## Na2Pt3P (space group P4332)
r2SCAN results
average volume per atom: 16.1 Å3/atom

## titanium tantalum carbide (TiTa5C4) (space group C2/m)
r2SCAN results
average volume per atom: 12.6 Å3/atom

## Ni4Nb2O9 (space group Pbcn)
r2SCAN+U results
theoretical smallest direct band-gap energy Eg,dir: 2.89 eV
theoretical band gap with SOC: 2.81 eV

## TlSbSi2Se6 (space group P-1)
r2SCAN+rVV10 results
energy above the convex hull of competing phases: 28 meV atom⁻¹